Simulation summary

HSE gives carbon at the aluminum position adjacent to calcium at the aluminum position in alpha-aluminum oxide (charge -1, spin 1/2, about C1 symmetry, nucleus: O with 1 C at 1.43 Å and 3 Al at 1.91 to 2.11 Å, 1.43 Å from the atom with the most spin) a smallest-magnitude principal value of the ¹⁷O hyperfine tensor of -25.5 MHz, a ¹⁷O A-tensor eigenvalue of intermediate magnitude of -27.4 MHz, a largest-magnitude principal value of the ¹⁷O hyperfine tensor of -57.2 MHz and a core spin-polarisation contribution to A<sub>iso</sub>(¹⁷O) of 5.74 MHz.

HSE predicts that aluminum at the zirconium position adjacent to fluorine at the oxygen position in HZO [Pc] (polar orthorhombic phase, Hf and Zr in alternate (001) planes, charge -1, spin 1/2, on the O site with 1 Hf and 2 Zr at a mean 2.11 Å, about C1 symmetry, nucleus: O with 2 Zr at 2.11 to 2.31 Å and 2 Hf at 2.13 to 2.18 Å, 2.31 Å from the atom with the most spin) has a smallest-magnitude principal value of the ¹⁷O hyperfine tensor of -2.27 MHz, a ¹⁷O A-tensor eigenvalue of intermediate magnitude of -2.88 MHz, a largest-magnitude principal value of the ¹⁷O hyperfine tensor of -21.0 MHz and a core spin-polarisation contribution to A<sub>iso</sub>(¹⁷O) of 3.99 MHz.

HSE gives indium at the hafnium position adjacent to a copper interstitial in monoclinic hafnia [P2<sub>1</sub>/c] (charge +1, spin 1/2, about C1 symmetry, nucleus: O with 1 Cu at 1.91 Å and 3 Hf at 2.13 to 2.20 Å, 1.91 Å from the atom with the most spin) a smallest-magnitude principal value of the ¹⁷O hyperfine tensor of -16.3 MHz, a ¹⁷O A-tensor eigenvalue of intermediate magnitude of -16.4 MHz, a largest-magnitude principal value of the ¹⁷O hyperfine tensor of -63.9 MHz and a core spin-polarisation contribution to A<sub>iso</sub>(¹⁷O) of 12.6 MHz.